We ran r2SCAN-D4//ωB97X-D3(BJ) on the gas-phase dissociative electron attachment e⁻ + GeMe3(OH) → GeMe2(OH) + CH3⁻ (remark: not checked against measurements) and found that its thermochemical threshold at 0 K is 3.25 eV.
We ran r2SCAN-D4//ωB97X-D3(BJ) on the gas-phase dissociative ionization e⁻ + Hf(OiPr) → Hf + OiPr⁺ (rearranged) + 2 e⁻ (remark: not checked against measurements; an atom's spin-orbit lowering may be too small) and found that its thermochemical threshold at 0 K is 10.91 eV.